First-principles data

GGA-PBEsol run on Rh (space group Fm-3m), V on Rh's site at the 1/2⟨110⟩ 60° dislocation, Burgers vector 1/2⟨110⟩, line along ⟨110⟩, glide plane (111), one defect per 8.0 Å of line finished: nearest-neighbor distance of V at the dislocation core = 2.51 angstrom, Löwdin charge on V at the dislocation core = 0.38 e, distance r from the core center, most stable site = 1.7 angstrom, excess Voronoi volume of the lowest-energy site, evaluated in the undecorated dislocation core = -1.4 %
r²SCAN run on Ti (space group P63/mmc), V on Ti's site at the top of the slip by 1/3[-12-10] on (10-10) (remark: an electronic state is unsure; this method probably overstates the magnetism) finished: dNN(V), site closest to fault plane = 2.608 angstrom, dNN(V) far from the fault = 2.789 angstrom
r²SCAN run on Si (space group Fd-3m), V on Si's site at the 30° Shockley partial, Burgers vector 1/6⟨112⟩, line along ⟨110⟩, glide plane (111), core structure: glide set, with its core atoms paired along the line, one defect per 15.4 Å of line finished: dNN(V) at the dislocation core, q = -1 = 2.39 angstrom, Löwdin atomic charge of V at the dislocation core (defect charge state -1) = 0.74 e, Hirshfeld moment on the V atom at the dislocation core (q = -1) = 1.97 μB, core-centre distance of the minimum-energy site, charge -1 = 3.2 angstrom, Voronoi excess volume, before segregation, of its most favourable core site at charge -1 = 3.7 %
r²SCAN run on V interstitial in a-SiO2, charge +2, mean over cells' lowest sites (remark: this method missed its lab check; a learned potential made the glass) finished: nearest-neighbour distance from V = 2.09 angstrom
GGA-PBEsol run on Ir (space group Fm-3m), V on Ir's site at the 1/2⟨110⟩ 60° dislocation, Burgers vector 1/2⟨110⟩, line along ⟨110⟩, glide plane (111), one defect per 8.1 Å of line finished: dNN(V) in the bulk = 2.66 angstrom, Löwdin charge of V in the bulk = 0.30 e